Computed values

Calculations on a freestanding (010)-oriented ZrO2 thin film 6 cation layers thick, cut from the ferroelectric orthorhombic Pca2_1 phase (c as the polar axis, uptake of 2 HF per surface in a 27 Å² cell) with r2SCAN+rVV10 (remark: not checked against measurements; the bare film is only metastable) yield a total-energy change on adsorption per HF added to the pristine slab (negative if stabilizing) of -2.464 eV.

Calculations on a freestanding (011)-oriented HfO2 thin film 6 cation layers thick, cut from the ferroelectric orthorhombic Pca2_1 phase (c-axis polarization, per 37 Å² cell: 1 extra OH⁻ on the positive side, 1 extra H⁺ on the negative side) with r2SCAN+rVV10 (remark: not checked against measurements; the bare film is only metastable) yield a total-energy change per pair of compensating surface charges, relative to the bare film, with H2O consumed (negative if favored) of -3.487 eV.

Calculations on a free-standing (001) film of 6 cation layers cut from polar orthorhombic (Pca21) Hf0.5Zr0.5O2 (polar axis c, Hf and Zr in alternate planes, with 1 H2O taken up on each face and 1 × (H⁺ taken off on the positive face and H⁺ added on the negative face) per 26 Å² cell) with LDA on r2SCAN+rVV10 geometries (remark: not checked against measurements; rough, as the bare film leaves this phase) yield a H2O adsorption energy per cell relative to the bare film (negative = favorable) of -3.622 eV.